1. Ag3Au4 (Immm, No. 71): r2SCAN C11 180 GPa, C12 118 GPa, C13 95.3 GPa, C22 155 GPa, C23 119 GPa, C33 180 GPa
2. FeNi4Al5 (P4/mmm, No. 123): r2SCAN C11 224 GPa, C12 133 GPa, C13 133 GPa, C33 194 GPa, C44 132 GPa, C66 126 GPa
3. ordered ScMg0.25Zn0.75 (P4/mmm, No. 123): r2SCAN C11 110 GPa, C12 49.4 GPa, C13 56.6 GPa, C33 83.2 GPa, C44 70.2 GPa, C66 54.7 GPa
4. beta-potassium silyl: r2SCAN C44 8.8 GPa, C55 8.1 GPa, C66 13.4 GPa
5. Sr3Zn2Al4 (C2/m): r2SCAN C46 -5.6 GPa
6. pentaniobium trisilicide (Nb5Si3) (I4/mcm, No. 140): r2SCAN C11 401 GPa, C12 102 GPa, C13 122 GPa, C33 352 GPa, C44 139 GPa, C66 126 GPa
7. Mn3Co (P-1, No. 2): r2SCAN C44 80.9 GPa, C55 45.9 GPa, C66 67.4 GPa, C14 12.8 GPa, C15 5.0 GPa, C16 -3.7 GPa
8. BaYAgSe3 (Cmcm, No. 63): r²SCAN+rVV10 C11 101 GPa, C12 36.1 GPa, C13 26.1 GPa, C22 74.8 GPa, C23 29.7 GPa, C33 98.9 GPa
9. C6H5NO7PbS (P-1, No. 2): r²SCAN+rVV10 C24 3.4 GPa, C25 -0.9 GPa, C26 1.8 GPa, C34 3.8 GPa, C35 9.4 GPa, C36 -0.9 GPa
10. Mg2IrAg2 (I4/mmm): r2SCAN C11 149 GPa, C12 86.6 GPa, C13 81.5 GPa, C33 114 GPa, C44 65.7 GPa, C66 70.8 GPa
11. Ta4Mn3Ru (Pmmm, No. 47): r2SCAN C44 173 GPa, C55 107 GPa, C66 104 GPa
12. BaGaSbS4 (P2_1/m, No. 11): r²SCAN+rVV10 C11 21.4 GPa, C12 7.9 GPa, C13 24.0 GPa, C22 80.0 GPa, C23 11.2 GPa, C33 51.0 GPa
13. Tb2SnS5 (Pbam): r2SCAN C44 57.9 GPa, C55 43.9 GPa, C66 44.5 GPa
14. Y2WMnSi2C (Cm, No. 8): r2SCAN C11 248 GPa, C12 83.0 GPa, C13 55.0 GPa, C22 160 GPa, C23 95.6 GPa, C33 210 GPa
15. Ru3Ga2Al (Cmmm, No. 65): r2SCAN C11 385 GPa, C12 122 GPa, C13 170 GPa, C22 385 GPa, C23 170 GPa, C33 339 GPa
16. YCu3S3 (R-3): r2SCAN C15 -8.3 GPa